Compound & Symmetry & Case & Method & Remark & Result \\
\hline
an extra Si atom in amorphous Ru72B28 & - & relaxed from the largest voids, mean over sites & r²SCAN & not checked against measurements; a learned potential made the glass & solution energy (against bulk Si) -0.66 eV; solution energy at the easiest hop's saddle (against bulk Si) 0.57 eV \\
zirconium disilicide (ZrSi$_{2}$) & No. 63 & point defect Ga$_{Si}$, lowest of the nonequivalent sites, elemental-reference or zero-vacancy-energy bounds for the rich limits, equilibrium with other compounds disregarded & r²SCAN & not checked against measurements & solution energy (Zr-rich, Ga from bulk Ga) -0.96 eV; solution energy (Si-rich, Ga from bulk Ga) -0.17 eV \\
Ni2Si & Pnma & Ti on Si's site & optB86b-vdW on r²SCAN geometries & not checked against measurements & solution energy (against bulk Ti and bulk Si) 0.45 eV \\
molybdenum mononitride (MoN) & No. 62 & point defect Li$_{Mo}$, chemical potentials bounded by the elemental phases or spontaneous vacancy formation, competing compounds not considered & RPBE on r²SCAN geometries & not checked against measurements; the perfect host can distort, which makes this less sure & solution energy (Mo-rich, Li from bulk Li) -0.98 eV; solution energy (N-rich, Li from bulk Li) -1.42 eV \\
Ti$_{2}$AlC & No. 194 & point defect Ge$_{i}$ & optB86b-vdW on r²SCAN geometries & not checked against measurements & solution energy (against bulk Ge) 0.14 eV \\
ScAl & Pm-3m & Ir on Sc's site & r²SCAN & not checked against measurements; may not be converged with the cell's size & solution energy (against bulk Ir and bulk Sc) -0.24 eV \\
Mo2C & Pbcn & Li on Mo's site & RPBE on r²SCAN geometries & not checked against measurements & solution energy (against bulk Li and bulk Mo) 0.70 eV \\
tungsten silicide (WSi$_{2}$) & No. 139 & point defect Ca$_{Si}$ & optB86b-vdW on r²SCAN geometries & not checked against measurements; may not be converged with the cell's size & solution energy (against bulk Ca and bulk Si) 3.33 eV \\